Within r2SCAN, TiFe40Zn7 (space group P-42m) is found to have a net magnetic moment μ of 2.13 Bohr magnetons per atom.
V3Pt4 (space group Amm2) was studied in r2SCAN (remark: the magnetic order is undecided), where its net magnetic moment μ equals 0.18 Bohr magnetons per atom.
LaNiSi2 (space group Cmcm) was studied in LDA, where its net magnetic moment μ equals 0.00 Bohr magnetons per atom.
TaW3Si8 (space group P4/mmm) was studied in r2SCAN, where its net magnetic moment μ equals 0.00 Bohr magnetons per atom.
Within r²SCAN+rVV10, ordered Sn0.5Ge0.5Te (space group Pmc21) is found to have a net magnetic moment μ of 0.00 Bohr magnetons per atom.
Within LDA, Zr4IrPt3Au4 (space group Amm2) is found to have a net magnetic moment μ of 0.00 Bohr magnetons per atom.
FeAsSe (space group P21/c) was studied in r2SCAN, where its net magnetic moment μ equals 0.00 Bohr magnetons per atom.
Within r2SCAN, Hf2ZrW2C5 (space group R-3m) is found to have a net magnetic moment μ of 0.00 Bohr magnetons per atom.
Within r²SCAN0, Lu6Sc5SiO17N (space group Cm) is found to have a net magnetic moment μ of 0.00 Bohr magnetons per atom.
Within HSEsol, Cs2Cd3Te4 (space group Ibam) is found to have a net magnetic moment μ of 0.00 Bohr magnetons per atom.
NaMgSb (space group P4/nmm) was studied in r²SCAN+rVV10, where its net magnetic moment μ equals 0.00 Bohr magnetons per atom.
Within r2SCAN, Pd3Hg7 (space group Im-3m) is found to have a net magnetic moment μ of 0.00 Bohr magnetons per atom.
Within r²SCAN+rVV10, Sr5GeTe3 (space group Cmcm) is found to have a net magnetic moment μ of 0.00 Bohr magnetons per atom.
Ti2Co9Al (space group P4/mmm) was studied in r2SCAN, where its net magnetic moment μ equals 0.83 Bohr magnetons per atom.
Within r2SCAN, CsRb2Cu3V2O8 (space group R-3m) is found to have a net magnetic moment μ of 0.00 Bohr magnetons per atom.
Ni2HfGa (space group P63/mmc) was studied in r2SCAN, where its net magnetic moment μ equals 0.00 Bohr magnetons per atom.